α-cristobalite SiO2(101) with single silanols (one OH per surface Si) at 4.9 per nm², reaction O-Y(MeCp)2* + O3 → O-Y(MeCp)(MeCpO3)* (oxidant's insertion; following O-H* + Y(MeCp)3 → O-Y(MeCp)2* + MeCpH; the grafted Y is bonded to one O and one OH of the surface), 1.63 nm² surface cell | r²SCAN+rVV10 (remark: an electron probably moves on adsorption; its electronic state is in doubt; the surface has already gained unpaired spins) | zero-point vibrational energy (ZPVE) correction to the barrier height, measured from the adsorbed state 0.04 eV | ΔE_ZPE of adsorption, prior to reaction 0.02 eV
F-43m AlSb with [Zn_Al] = 1.1×10²¹ cm⁻³ (6.25% of Al sites), non-SOC calculation, ordered array of charge-neutral dopants, undoped r2SCAN+rVV10 cell parameters | TASK on r²SCAN geometries (remark: the same calculation in HSE06 missed its lab check) | calculated bandgap shift upon doping, measured between the host-like band edges -0.059 eV
oxygen vacancy with incorporated nitrogen near the interface between amorphous HfO2 and the amorphous In2O3 beneath it, 2.0 angstroms inside the HfO2 (amorphous) from interface 1 | TASK (remark: one site in one model; the defect moves or rebonds away from this site; includes a wider rearrangement of the stack; the same calculation in HSE06 missed its lab check) | E(+4/+1) − E_V, with E_V of amorphous In2O3 1.24 eV
B3 aluminium antimonide, C-for-Al substitution (C_Al), N_defect = 1e20 cm^-3, charge state -1, free-carrier scattering omitted | r²SCAN + T-matrix and Boltzmann transport (remark: this method missed its lab check on dopants that give free carriers; the defect's scattering is probably a little low) | κ_lat at 300 K with boundary scattering (L = 20 nm) 5.07 W/m-K | κ_lat at 300 K with boundary scattering (L = 100 nm) 11.5 W/m-K | κ_lat at 300 K with boundary scattering (L = 1000 nm) 21.4 W/m-K
an extra Ru atom in amorphous Sc2O3, charge 0, mean over cells' lowest sites | r²SCAN+rVV10 on r²SCAN geometries (remark: not checked against measurements; a learned potential made the glass) | formation energy in the Ru-rich limit (bulk Ru reference) 3.31 eV | incorporation energy relative to an isolated Ru atom -3.36 eV
rock-salt lead monoselenide in Fm-3m, Cu-for-Pb substitution (Cu_Pb) | r²SCAN+rVV10 with HSE06 band edges + a hydrogenic model with r²SCAN's band mass (remark: spin-orbit coupling matters here, and is left out; less sure for a partly filled d or f shell; this method missed its lab check) | acceptor level (0/−1) above E_v 0.00 eV | acceptor level (0/−1) below E_c 0.72 eV
amorphous HfO2 with a surface OH density of 6.7 nm⁻², Ge atom (bonded to 4 Cl, and to 2 O of the surface) of intact adsorbed GeCl4, areal coverage of 0.84 per square nanometer | HSE06 ΔSCF on r²SCAN+rVV10 geometries (remark: not checked against measurements; one small patch, and a learned potential made the glass; a 3p hole stands in for the 3d one; at best metastable, as a reacted form is lower) | Ge 3d5/2 binding energy shift relative to Ge bonded to 4 Cl in gas-phase GeCl4 -2.84 eV
S-for-anion substituted P42/nmc ZrO2, 1.56% of the anion sites, fully relaxed Zr32O63S supercell | r²SCAN+rVV10 (remark: the tetragonal cell is distorted, and is tetragonal only on average) | density ρ 5.996 g/cm3 | effective IR-active phonon frequency 200 cm⁻¹
the reaction Mo(CH2CHCH2)Cp(CO)2* → Mo(CH2CHCH2)Cp(CO)* + CO* on Mo(321) precovered with 1.8 CH2CHCH2 per nm², 1.67 nm² cell | RPBE//rev-vdW-DF2 (remark: the layer rearranges into a higher form than its reference, and a lower one may exist; the search may have missed a lower arrangement of the layer) | TS energy vs. gas-phase reactant -0.93 eV | transition-state destabilization relative to the clean surface, both energies referenced to the gas (positive = less stable) 1.05 eV
wurtzite gallium mononitride in P63mc, Li-Sc pair (Li_Ga–Sc_Ga), charge -1, spin 1/2, about C1 symmetry, nucleus: Sc with 4 N at 1.99 to 2.11 Å, part of the defect, 4.65 Å from the atom with the most spin | HSE06 hybrid DFT (remark: transition-metal guests' couplings missed their lab check) | a_iso(⁴⁵Sc) 0.70 MHz | ⁴⁵Sc dipolar hyperfine coupling constant T (A_∥ = a_iso + 2T) 0.63 MHz
4H-SiC in P63mc, Pt on Si's site, 4H polytype, charge +1, spin 1/2, on the hexagonal site of Si, about Cs symmetry, nucleus: Si with 4 C at 1.87 to 1.90 Å, 3.14 Å from the atom with the most spin | r²SCAN on HSE06 geometries | spin density integrated over the atom's Voronoi cell 0.016 electrons
organosilica glass (SiCOH) with Si:CH3 = 3:1 (model composition Si30C10O55H30), reaction Si-O + CH3OH → Si-OCH3 + H-O of one molecule with one Si-O bond, for cleavage of one 1.63 Å bond selected for a low transition-state energy, where the attacked Si has 4 O neighbors and the departing O has 2 Si neighbors, with an Si–O–Si angle of 126° | PBE0-D3(BJ) on r²SCAN+rVV10 geometries (remark: the glass is a bond-switching model) | calculated E_g(Γ) before the molecule arrives 8.08 eV | calculated band gap E_g of the simulation cell (Γ point, pre-reactive complex) 7.01 eV | calculated transition-state band gap at Γ 8.10 eV | calculated Γ-point band gap of the product supercell 8.10 eV